hexagonal Ba2Zn2SiSn in P-6m2
functional: r2SCAN meta-GGA
density of states within about 0.2 eV of the Fermi energy: 0.242 states/eV per atom